- tetragonal Pb$_3$BaCl$_8$ (I4/mmm, tetragonal): r2SCAN+rVV10 density 4.96 g cm⁻³, energy relative to competing phases 35 meV per atom, atomization energy per atom 3.66 eV per atom
- monoclinic HfLu$_2$Rb$_2$O$_6$ (C2/m, monoclinic): r2SCAN+rVV10 mean atomic volume 16.9 Å³ per atom
- cubic Ti$_2$CoS$_4$ (Fd-3m, cubic): PBEsol E$_{form}$ -1.16 eV per atom
- orthorhombic Al$_5$Ga$_3$ (Cmmm, orthorhombic): r2SCAN, from the optical spectrum plasma frequency of the conduction electrons 11.92 eV